Calculated properties

* MnPbLi3O6 (space group No. 1): r2SCAN shifted to the HSE06 gap index of refraction at 589 nm along a principal axis tilted 26° from b 2.14, refractive index (589 nm, 22° from c) 2.49, refractive index for 589 nm light polarised at an angle of 43° to the a-axis 2.63
* BiFe2Nb2Sb (space group No. 6): r²SCAN average QTAIM atomic volume of Nb 15.7 Å³, average QTAIM atomic volume of Fe 14.3 Å³, average QTAIM atomic volume of Bi 24.3 Å³, average QTAIM atomic volume of Sb 22.9 Å³
* Nb21Ta8 (space group No. 87): r²SCAN density of states at the Fermi energy 1.35 per eV per atom
* InPt2Sr2 (space group No. 71): r²SCAN n(Pt 5d) per atom summed over filled states 9.3, occupied Pt 5d band centre relative to E_F -3.02 eV, n(In 5s) per atom summed over filled states 1.5, occupied In 5s band centre relative to E_F -5.79 eV, n(In 5p) per atom summed over filled states 2.5, occupied In 5p band centre relative to E_F -2.58 eV
* AlGa6La2 (space group No. 164): r²SCAN stiffness matrix element C11 124 GPa, stiffness matrix element C12 45.2 GPa, stiffness matrix element C13 41.9 GPa, stiffness matrix element C33 161 GPa, stiffness matrix element C44 55.1 GPa, stiffness matrix element C14 -9.1 GPa
* GaFeMgO4 (space group No. 74): r2SCAN+U shifted to the HSE06 gap refractive index for 589 nm light polarised parallel to the a-axis 2.00, refractive index n_b at 589 nm 1.95, refractive index for 589 nm light polarised parallel to the c-axis 1.98
* In2TiMg5 (space group No. 38): r²SCAN average spin moment per Ti atom including induced moments 1.95 μ_B
* Mn2FeInC (space group P4/mmm): r²SCAN logarithmic derivative of the magnetic moment with respect to volume 0.74, bulk modulus −V(∂P/∂V) 128 GPa
* Fe10AlB3 (space group Fm-3m): r²SCAN modulus of rigidity (G) 82.6 GPa, E 216 GPa, Poisson's ratio ν 0.31, ρ_calc 6.82 g cm⁻³, bulk modulus −V(∂P/∂V) 187 GPa, universal anisotropic index 0.01
* ScMn6Ga6 (space group Imm2): r²SCAN stiffness matrix element C11 222 GPa, stiffness matrix element C12 41.6 GPa, stiffness matrix element C13 38.0 GPa, stiffness matrix element C22 168 GPa, stiffness matrix element C23 39.1 GPa, stiffness matrix element C33 150 GPa
* FeMnCuTe3 (space group No. 11): r2SCAN+rVV10 shortest Fe–Fe bond length 2.52 angstrom, Cu–Te nearest-neighbor distance 2.59 angstrom, Fe–Te nearest-neighbor distance 2.59 angstrom, Mn–Te nearest-neighbor distance 2.69 angstrom
* NiCo4Ti5 (space group No. 123): r²SCAN worst-axis resistivity scaling figure of merit ρ_0 × λ 62.1 ×10⁻¹⁶ Ω m²